ZrPd3Si3 (space group Cmcm, No. 63) | r2SCAN | net magnetic moment μ: 0.00 Bohr magnetons per atom
K2Mo4O11 (space group Cc, No. 9) | r2SCAN+U | net magnetic moment μ: 0.24 Bohr magnetons per atom